Simulation summary

RPBE predicts that an isolated Cu adatom at an Ru-alloyed A-type step edge on Cu(111) (Ru in alternate edge sites) (remark: the added element's arrangement is assumed) has an E(step foot) − E(terrace) of -0.723 eV.
r2SCAN+rVV10 gives a single Ru adatom at an A step (with a square microfacet), with Ag in every third site of its edge, of Ru(0001) (remark: the adatom is metastable, as it's lower once it enters or rearranges the surface; the slab's magnetism may be an artefact; the added element's arrangement is assumed) an E(step foot) − E(terrace) of -1.070 eV.
DFT (PBEsol) predicts that an isolated Ir adatom at an Sb-alloyed A-type step edge on Ir(111) (Sb in alternate edge sites) (remark: the adatom is metastable, as it's lower once it enters or rearranges the surface; the added element's arrangement is assumed) has an E(step foot) − E(terrace) of -1.382 eV.
DFT (PBEsol) gives a single Mo adatom at a B step (with a triangular microfacet) of Rh(111) (remark: the adatom is metastable, as it's lower once it enters or rearranges the surface) an E(step foot) − E(terrace) of -0.960 eV.
r2SCAN+rVV10 gives Mo/Mo(110), single adatom at a close-packed step with alternating Mo and Zn edge atoms (remark: the adatom is metastable, as it's lower once it enters or rearranges the surface; the slab's magnetism may be an artefact; the added element's arrangement is assumed) an E(step foot) − E(terrace) of -0.672 eV.